Computed values

* InGaZnO₄ (amorphous), O atom (bonded to 1 In, 1 Ga and 2 Zn; 1.84 Å from the defect) at interstitial H (charge +1; as a hydroxyl; nearest metals Zn at 2.2 Å, Ga at 2.3 Å, In at 2.4 Å, In at 2.6 Å and Zn at 2.7 Å): r2SCAN (remark: such values missed their lab check; a learned potential made the glass) nuclear quadrupole coupling constant C_Q of ¹⁷O -2.38 MHz, EFG asymmetry parameter η 0.28